Calculated properties

bare ruthenium(0001), reaction HfCp(NMe2)3 → Hf(C5H5)(NMe2)2* + NMe2* (HfCp(NMe2)3 = (cyclopentadienyl)tris(dimethylamido)hafnium) at a full inhibitor layer of 1,2,4-triazole (bound by triazole → C2H3N3*; 3.8 per nm²), less one molecule per cell,, lateral cell area: 1.57 nm² by rev-vdW-DF2//r2SCAN+rVV10 (remark: not checked against measurements; an unconfirmed saddle) → transition-state energy referenced to the reactants at infinite separation 0.10 eV, energy barrier with respect to the adsorbed state 1.14 eV, change in transition-state energy on inhibition, inhibited minus uninhibited, most favourable site on each surface 1.87 eV
a free-standing (111) film of 5 cation layers cut from cubic (Fm-3m) HfO2, in-plane lattice relaxed, with areas as cut, bare, held to its symmetry by LDA on r2SCAN+rVV10 geometries (remark: not checked against measurements; keeps its phase only while its symmetry is held) → surface energy γ (mean of both faces) 1.08 J m⁻², energy with respect to the bulk monoclinic (P21/c) phase 462.6 meV per cation, absolute value of the vacuum-level discontinuity across the film 0.00 eV
β-Si3N4(0001) with 6.0 OH and 6.0 NH per nm², reaction OH* + BuSH → SBu* + H2O (BuSH = butanethiol), 1.50 nm² cell by rev-vdW-DF2//r2SCAN+rVV10 (remark: r2SCAN+rVV10 missed its lab check on barriers; the slab has a lower form) → energy barrier with respect to the adsorbed state 2.31 eV, transition-state energy referenced to the reactants at infinite separation 1.77 eV
InGaZnO4 (amorphous, low density, 4.75 g/cm³), O atom (bonded to 2 In, 1 Ga and 1 Zn at 1.86 to 2.56 Å), pristine, quenched model 3 by LAK on r2SCAN geometries (remark: such values missed their lab check; a learned potential made the glass; the sign means little, as η is near 1) → NQCC C_Q for ¹⁷O -2.85 MHz